Calculated properties

| Crystal | Case | Method | ΔS_rxn at 298 K and 1 bar [J/(mol K)] | Zero-point energy difference (products minus reactants) [kJ/mol] |
|---|---|---|---|---|
| gas-phase oxidative addition Ru(chd)(CO)2 + NH3 → RuH(NH2)(chd)(CO)2 | chd: 1,3-cyclohexadiene | ωB97X-D3(BJ) | -145.6 | 1.8 |
| vapor-phase ligand metathesis of TiBr4 with SiH2Cl2 giving TiHBr3 and SiHBrCl2 | - | ωB97X-D3(BJ) | 25.5 | -4.1 |
| oxidative addition reaction Ru(CO)3 + SiH4 → RuH(SiH3)(CO)3 in the gas phase | - | ωB97X-D3(BJ) | -147.2 | 7.3 |
| oxidative addition reaction RhCl(PF3)2 + H2 → RhH2Cl(PF3)2 in the gas phase | - | ωB97X-D3(BJ) | -115.1 | 13.3 |